OH-terminated α-cristobalite SiO$_{2}$(101) with 4.9 OH nm⁻² as single silanols, reaction Ge-O-H* + InMe3 → Ge-O-InMe2* + CH4 (next cycle's ligand exchange; following O-H* + GeCl4 → O-GeCl3* + HCl and then O-GeCl3* + H2O → O-GeCl2(OH)* + HCl and then O-GeCl2(OH)* + H2O → O-GeCl(OH)2* + HCl and then O-GeCl(OH)2* + H2O → O-Ge(OH)3* + HCl; the grafted Ge is bonded to one O of the surface), 1.63 nm² cell | r2SCAN+rVV10 | TS bond length of the new H-C bond: 1.51 Å | TS bond length of the new In-O bond: 2.30 Å | TS bond length of the scissile O-H bond: 1.14 Å | TS bond length of the scissile In-C bond: 2.39 Å | lower bound on the magnitude of the TS imaginary frequency: 962 1/cm
otherwise uncovered (110) surface of InSb, reaction AsH3(g) + CH3* → AsH2* + CH4(g) (exchange with a surface group; the molecule's H atom bonds to the surface group's C atom, and the rest of the molecule stays on the surface) at a surface In atom, a neighbouring Sb bears H, 1.80 nm² cell | r2SCAN+rVV10 | d(H–C) at the TS (bond formed): 1.49 Å | TS bond length of the As–H bond that is cleaved: 1.80 Å | TS bond length of the In–C bond that is cleaved: 2.38 Å | lower bound on ν$_{imag}$ at the transition state: 1185 1/cm
hydroxylated monoclinic-phase HfO$_{2}$($\bar{1}$11) at 2.3 terminal plus 2.3 bridging OH per nm², reaction O-H* + O-AlMe2* → (O)2AlMe* + CH4 (later ligand exchange; following O-H* + AlMe3 → O-AlMe2* + CH4; the grafted Al is bonded to one O and one OH of the surface), 1.31 nm² cell | r2SCAN+rVV10 | TS bond length of the new H-C bond: 1.43 Å | TS bond length of the scissile O-H bond: 1.26 Å | TS bond length of the scissile Al-C bond: 2.12 Å | lower bound on the magnitude of the TS imaginary frequency: 1337 1/cm